Simulation summary

At the PBEsol on HSE06 geometries level, Hf-site Cu (Cu_Hf) in hafnium zirconium oxide HfZrO4 (Pc, #7) (polar orthorhombic phase, Hf and Zr in alternate (001) planes, charge 0, spin 3/2, about C1 symmetry, nucleus: Cu with 6 O at 1.96 to 2.17 Å, part of the defect and with the most spin) (remark: not checked against measurements; a lower, rearranged state exists) shows a quadrupole coupling eQVzz/h of ⁶³Cu of -3.20 MHz. At the HSE06 hybrid DFT level, substitutional Cu (Cu_C) in diamond (C) (charge -1, spin 1, about C2v symmetry, nucleus: Cu with 8 C at 1.76 to 2.49 Å, part of the defect and with the most spin) (remark: not checked against measurements) shows a quadrupole coupling eQVzz/h of ⁶³Cu of 109 MHz and a field-gradient asymmetry η of 0.56. At the DD-PBE0 on HSE06 geometries level, Ga-site Cu (Cu_Ga) in beta-Ga2O3 (charge 0, spin 1, on the Ga site with 6 O at a mean 2.00 Å, about Cs symmetry, nucleus: Cu with 6 O at 1.94 to 2.05 Å, part of the defect and with the most spin) (remark: not checked against measurements) shows a quadrupole coupling eQVzz/h of ⁶³Cu of 5.00 MHz. According to DD-PBE0 on HSE06 geometries, Zr-site Cu (Cu_Zr) in monoclinic ZrO2 (P21/c, #14) (charge +1, spin 1, about C1 symmetry, nucleus: Cu with 4 O at 1.80 to 1.84 Å, part of the defect, 1.84 Å from the atom with the most spin) (remark: not checked against measurements; a lower, rearranged state exists) has a quadrupole coupling eQVzz/h of ⁶³Cu of 92.4 MHz. At the r²SCAN on HSE06 geometries level, Ti-site Cu (Cu_Ti) in anatase TiO2 (charge 0, spin 3/2, about C2v symmetry, nucleus: Cu with 6 O at 1.96 to 2.02 Å, part of the defect and with the most spin) (remark: not checked against measurements; a lower, rearranged state exists) shows a quadrupole coupling eQVzz/h of ⁶³Cu of -4.48 MHz. According to HSE06 hybrid DFT, a Cu–C defect pair (Cu_i–C_Si) in alpha-quartz SiO2 (P3221, #154) (charge 0, spin 1/2, about C2 symmetry, nucleus: Cu with 2 O at 1.78 Å and 1 C at 1.91 Å, part of the defect and with the most spin) (remark: not checked against measurements) has a quadrupole coupling eQVzz/h of ⁶³Cu of -37.8 MHz and a field-gradient asymmetry η of 0.45. At the PBEsol on HSE06 geometries level, Cu on Zn's site next to N on O's site in wurtzite ZnO (P63mc) (charge 0, spin 1, about C1 symmetry, nucleus: Cu with 1 N at 1.82 Å and 3 O at 1.98 to 2.02 Å, part of the defect and with the most spin) (remark: not checked against measurements) shows a quadrupole coupling eQVzz/h of ⁶³Cu of -77.5 MHz. According to HSE06 hybrid DFT, a Cu interstitial (Cu_i) in α-Al2O3 (R-3c, #167) (charge +2, spin 1/2, about Ci symmetry, nucleus: Cu with 6 O at 1.93 to 2.06 Å and 2 Al at 2.25 Å, part of the defect and with the most spin) (remark: not checked against measurements) has a quadrupole coupling eQVzz/h of ⁶³Cu of 128 MHz and a field-gradient asymmetry η of 0.17.